DFT results

* C54 Al$_2$Ru, +1.5% uniaxial strain along [010]: HISS mean atomic volume 14 Å^3/atom
* Ga$_2$Te$_2$Se (space group Cm): rVV10 mean atomic volume 30 Å^3/atom